First-principles data

BaMoF8 [#89], element: F / r²SCAN-L / site-averaged ¹⁹F isotropic magnetic shielding: -126 ppm / spread of ¹⁹F σ_iso over crystallographic sites: 0 ppm
trigonal YOF, element: F / DFT (PBEsol) / site-averaged ¹⁹F isotropic magnetic shielding: 206 ppm / spread of ¹⁹F σ_iso over crystallographic sites: 0 ppm